Calculated properties

| compound | system | theory | remark | result |
|---|---|---|---|---|
| V_O+2H complex in a-InGaZnO (In:Ga:Zn = 1:1:4) | averaged over sites | DD-PBE0 | a learned potential made the glass; not checked against measurements | (0/2+) CTL below the CBM -0.03 eV; (+2/0) charge transition level below the conduction band minimum, after any downhill hop in each charge state 0.05 eV |
| gaseous FeH2 | name: iron dihydride | ωB97M-V//ωB97X-D3(BJ) | - | H 1s character of the orbital vacated on vertical ionization 96 %; RMS radius of the orbital vacated by vertical ionization 1.9 angstrom |
| HF* dissociation to F* and H* on the Rh(111) surface | - | harmonic transition-state theory on optB88-vdW//rev-vdW-DF2 | the same calculation in rev-vdW-DF2 missed its lab check on barriers | lg(k_fwd/s⁻¹) at 200 °C 7.0; lg(k_fwd/s⁻¹) at 300 °C 7.8; lg(k_fwd/s⁻¹) at 400 °C 8.4; log10 of the reverse rate constant in s⁻¹ at 300 °C, per site at unit coverages 7.3; log10 of the fraction of gas-phase collisions with the surface that lead to reaction at 300 °C -3.9 |
| amorphous Ga-Zn oxide (Ga:Zn = 1:5) | Zn atom (bonded to 4 O; 3.30 Å from the defect) at interstitial H (charge -1; as a hydroxyl; nearest metals Zn at 2.4 Å, Zn at 2.4 Å, Zn at 2.6 Å, Zn at 2.6 Å and Zn at 3.3 Å) | HSE06 on r²SCAN geometries | such values missed their lab check; a learned potential made the glass; it may ionize in a larger cell; metals trap two of the electrons, and in HSE06 such forms are almost never as stable as charge +1; includes a lasting rearrangement of the glass | C_Q(⁶⁷Zn) 24.8 MHz |
| wet-chemical scission of the hafnium silicate model compound Hf(OH)₃–OSi(OH)₃ at its Hf–O linkage by HF combined with H₃O⁺ in aqueous medium | via initial addition of the incoming ligand to the metal, 1 M etchant as a preformed complex, 3 added explicit waters | LC-ωPBE-D3(BJ)/SMD//B3LYP-D4 | this method missed its lab check; includes the metal's uptake of water; the metal may hold too few waters; forms with a further bridge, which can be much lower, were left out | Gibbs free energy change from the separated reactants to the product complex at 25 °C -93.9 kJ mol⁻¹ |
| an adlayer of NH3 on Co/Si-terminated CoSi2(110) | 1.21 nm² cell | RPBE//rev-vdW-DF2 | not checked against measurements; at best metastable in rev-vdW-DF2; the program warned about an electronic state | average adsorption energy per adsorbate at a coverage of 6.6 nm⁻² (negative if bound) 0.07 eV |
| the reaction MoCpN* → MoN* + (Cp)* on Mo(110) | - | optB88-vdW//rev-vdW-DF2 | this method puts whole depositions too far uphill | ΔE_rxn (species adsorbed separately) 0.32 eV |
| gaseous AlMe(OMe)2 | name: dimethoxo(methyl)aluminium | r²SCAN-D4//ωB97X-D3(BJ) | not checked against measurements | first vertical ionization energy 9.32 eV; ionization energy (adiabatic) 9.18 eV |